Crystal & Space group & Functional & Result \\
\hline
KCeAgTe3 & P21/m & r2SCAN+rVV10 shifted to the HSE06 gap & computed onset above band gap 0.07 eV; onset of direct absorption at 10 per μm 1.55 eV; direct absorption at 589 nm 34 per μm; efficiency of an ideal solar cell 0.5 μm thick by direct absorption 21.8 % \\
Ca$_{2}$NaIO$_{6}$ & #14 & HSE06 & computed band gap 4.9 eV \\
CuNa$_{2}$F$_{5}$ & #44 & r2SCAN & electron density of states mass 7.2 m_e; effective density of conduction states at 300 K 4.9e+20 per cm³; distance to the next conduction band of its spin 0.71 eV; hole mass 18 m_e; hole density of states mass 13 m_e; effective density of valence states at 300 K 1.2e+21 per cm³ \\
Mn$_{2}$TlCs$_{3}$Cl$_{8}$ & #164 & r2SCAN+U+rVV10 & nearest neighbours (Mn–Cl) 2.30 Å; nearest neighbours (Tl–Cl) 3.01 Å; nearest neighbours (Cs–Cl) 3.29 Å \\